Ga1 Mg1 N1(001) surface (No. 129) (Ga-terminated, with N beneath) was studied in DFT (r2SCAN), where its out-of-plane displacement of outer gallium atoms (positive away from the slab centre) equals 0.04 Å. Within DFT (r2SCAN), In1 Ni4 Zr1(110) surface (No. 216) (terminated by half a plane of Ni, with ZrNi2In beneath) is found to have an out-of-plane displacement of outer nickel atoms (positive away from the slab centre) of -0.27 Å. Within DFT (r2SCAN), O6 Te1 Tl6(10-11) surface (No. 148) (Tl-terminated, with TlO beneath) is found to have an out-of-plane displacement of outer thallium atoms (positive away from the slab centre) of -0.10 Å. Within DFT (r2SCAN), BaSi2O4(OH)2·2H2O(100) surface (No. 14) (terminated by H (out of OH), with half a plane of O2H2, H, O (out of OH) and O beneath) is found to have an out-of-plane displacement of outer hydrogen atoms (positive away from the slab centre) of -1.05 Å. Within DFT (r2SCAN), La2 N2 Se1(31-1) surface (No. 15) (N-terminated, with La beneath) is found to have an out-of-plane displacement of outer nitrogen atoms (positive away from the slab centre) of -0.04 Å. H4 Rb2 Zn1(100) surface (No. 62) (Rb-terminated, with H beneath) was studied in DFT (r2SCAN), where its out-of-plane displacement of outer rubidium atoms (positive away from the slab centre) equals -0.10 Å. Within DFT (r2SCAN), Ba1 Os2 P2(101) surface (No. 139) (P-terminated, with Os beneath) is found to have an out-of-plane displacement of outer phosphorus atoms (positive away from the slab centre) of -0.01 Å. hexagonal perovskite Ba5Nb4O15(0001) surface (Ba-terminated, with 3 O beneath) was studied in DFT (r2SCAN), where its out-of-plane displacement of outer barium atoms (positive away from the slab centre) equals -0.24 Å. C1 Ir2 Sr3(131) surface (No. 15) (C1 Ir2 Sr3-terminated, with C1 Ir2 Sr3 beneath) was studied in DFT (r2SCAN), where its out-of-plane displacement of outer carbon atoms (positive away from the slab centre) equals -0.17 Å. Within DFT (r2SCAN), the (01-18) surface of Hf3MoC4 (R-3m) (ending in Hf3MoC4 over Hf3MoC4) is found to have an out-of-plane displacement of outer hafnium atoms (positive away from the slab centre) of -0.05 Å and an out-of-plane displacement of outer molybdenum atoms (positive away from the slab centre) of -0.29 Å. O5 Se2 Zn1(010) surface (No. 15) (terminated by 2 O, with ZnO beneath) was studied in DFT (r2SCAN), where its out-of-plane displacement of outer oxygen atoms (positive away from the slab centre) equals 0.08 Å. perovskite CaPbO3(001) surface (terminated by 2 O, with O beneath) was studied in DFT (r2SCAN), where its out-of-plane displacement of outer oxygen atoms (positive away from the slab centre) equals -0.26 Å. Within DFT (r2SCAN), C3 V4(110) surface (No. 65) (terminated by half a plane of C, with 2 V beneath) is found to have an out-of-plane displacement of outer carbon atoms (positive away from the slab centre) of -0.12 Å. The (0001) surface of Mo2N (P63/mmc) (ending in half a plane of N over Mo) was studied in DFT (r2SCAN), where its out-of-plane displacement of outer nitrogen atoms (positive away from the slab centre) equals -0.38 Å. As1 S1 Sm1(001) surface (No. 62) (SmS-terminated, with As beneath) was studied in DFT (r2SCAN), where its out-of-plane displacement of outer sulfur atoms (positive away from the slab centre) equals 0.01 Å and its out-of-plane displacement of outer samarium atoms (positive away from the slab centre) equals -0.23 Å. Bi1 O2 Zr2(101) surface (No. 139) (terminated by half a plane of Bi, with O beneath) was studied in DFT (r2SCAN), where its out-of-plane displacement of outer bismuth atoms (positive away from the slab centre) equals -0.01 Å.